Computed values

zinc zirconate (space group Pnma); SevenNet-0 (machine-learned potential); volume: 11.9 A^3/atom